DFT results

a fit to the RPA's screening (on r²SCAN's bands) gives C5N4 (space group R3c, no. 161) a screening parameter of 1.35 Å⁻¹.
a fit to the RPA's screening (on r²SCAN's bands) predicts that Cd3BeTe4 (space group P-43m) has a screening parameter of 1.14 Å⁻¹.
a fit to the RPA's screening (on r²SCAN's bands) predicts that CsCd4As3 (space group P4/mmm, no. 123) has a screening parameter of 1.18 Å⁻¹.
a fit to the RPA's screening (on r²SCAN's bands) gives AlSe (space group R3m, no. 160) a screening parameter of 1.15 Å⁻¹.
a fit to the RPA's screening (on r²SCAN's bands) predicts that Bi3SbO7 (space group P-1, no. 2) has a screening parameter of 1.33 Å⁻¹.
a fit to the RPA's screening (on r²SCAN's bands) predicts that TlO(OH) (space group Pnma, no. 62) has a screening parameter of 1.30 Å⁻¹.
a fit to the RPA's screening (on r²SCAN's bands) predicts that Mg7Zn4SnO12 (space group P3m1, no. 156) has a screening parameter of 1.41 Å⁻¹.
a fit to the RPA's screening (on r²SCAN's bands) gives hexagonal ZnSe a screening parameter of 1.22 Å⁻¹.
a fit to the RPA's screening (on r²SCAN's bands) gives Cd2TeSe (space group I-42d) a screening parameter of 1.15 Å⁻¹.
a fit to the RPA's screening (on r²SCAN's bands) predicts that rhombohedral Sb2Se3 has a screening parameter of 1.19 Å⁻¹.
a fit to the RPA's screening (on r²SCAN's bands) predicts that ordered Ga0.5Al0.5As0.5P0.5 (space group R3m, no. 160) has a screening parameter of 1.21 Å⁻¹.
a fit to the RPA's screening (on r²SCAN's bands) gives PbMg8Cd7O16 (space group P-1) a screening parameter of 1.41 Å⁻¹.